## cubic Sc2O3 (space group Ia-3), Mg on Sc's site, on the Sc site with 6 O neighbours at a mean 2.12 Å, net spin 1 μB at charge 0 and 0 μB at charge -1, in a metastable form at charge -1
r2SCAN results
remark: the same atoms are lower as another defect; such values missed their lab check
effective phonon energy (charge 0, along the 0/-1 configuration coordinate): 30 meV
relaxation energy (charge -1, from the geometry of charge 0): 0.89 eV
Huang Rhys factor (charge -1, from the geometry of charge 0): 16
effective phonon energy (charge -1, along the 0/-1 configuration coordinate): 47 meV
emission width at 0 K (electron capture at charge 0): 0.60 eV

## diamond cubic Si, arsenic–nitrogen complex (As_Si–N_i), net spin 1 μB at charge +1 and 0 μB at charge 0
r2SCAN results
remark: one charge is never the lowest (negative U); one charge would lose its carrier to a band; such values missed their lab check
effective phonon energy (charge +1, along the +1/0 configuration coordinate): 18 meV
relaxation energy (charge 0, from the geometry of charge +1): 0.38 eV
Huang Rhys factor (charge 0, from the geometry of charge +1): 12
effective phonon energy (charge 0, along the +1/0 configuration coordinate): 30 meV
emission width at 0 K (electron capture at charge +1): 0.21 eV

## cubic In2O3, hydrogen–oxygen complex (H_i–O_i), net spin 0 μB at charge +1 and 1 μB at charge 0, in a metastable form at charge +1
r2SCAN results
remark: one charge is never the lowest (negative U); one vibration describes it poorly; such values missed their lab check
effective phonon energy (charge +1, along the +1/0 configuration coordinate): 37 meV
effective phonon energy (charge 0, along the +1/0 configuration coordinate): 28 meV

## zinc-blende BN, magnesium on the boron site (Mg_B), net spin 1 μB at charge 0 and 0 μB at charge -1
HSE06 results
remark: such values missed their lab check
effective phonon energy (charge 0, along the 0/-1 configuration coordinate): 97 meV
relaxation energy (charge -1, from the geometry of charge 0): 0.46 eV
Huang Rhys factor (charge -1, from the geometry of charge 0): 3.5
effective phonon energy (charge -1, along the 0/-1 configuration coordinate): 119 meV
emission width at 0 K (electron capture at charge 0): 0.61 eV

## alpha-Al2O3 (space group R-3c), nitrogen on the oxygen site (N_O), net spin 0 μB at charge +3 and 1 μB at charge +2
r2SCAN results
remark: it has rearranged away from the named sites; one charge would lose its carrier to a band; such values missed their lab check
effective phonon energy (charge +3, along the +3/+2 configuration coordinate): 75 meV
relaxation energy (charge +2, from the geometry of charge +3): 4.95 eV
Huang Rhys factor (charge +2, from the geometry of charge +3): 96
effective phonon energy (charge +2, along the +3/+2 configuration coordinate): 49 meV
emission width at 0 K (electron capture at charge +3): 1.30 eV

## HfO4Zr (space group Pc), interstitial nitrogen (N_i), net spin 1 μB at charge +4 and 0 μB at charge +3, in a metastable form at charge +3
HSE06 results
remark: one charge is never the lowest (negative U); an unsure charge correction; such values missed their lab check
effective phonon energy (charge +4, along the +4/+3 configuration coordinate): 34 meV
relaxation energy (charge +3, from the geometry of charge +4): 1.96 eV
Huang Rhys factor (charge +3, from the geometry of charge +4): 44
effective phonon energy (charge +3, along the +4/+3 configuration coordinate): 41 meV
emission width at 0 K (electron capture at charge +4): 0.66 eV

## wurtzite GaN (space group P63mc), beryllium–calcium complex (Be_Ga–Ca_Ga), net spin 1 μB at charge +1 and 0 μB at charge 0
DD-r2SCAN results
remark: such values missed their lab check
effective phonon energy (charge +1, along the +1/0 configuration coordinate): 48 meV
relaxation energy (charge 0, from the geometry of charge +1): 1.13 eV
Huang Rhys factor (charge 0, from the geometry of charge +1): 24
effective phonon energy (charge 0, along the +1/0 configuration coordinate): 45 meV
emission width at 0 K (electron capture at charge +1): 0.57 eV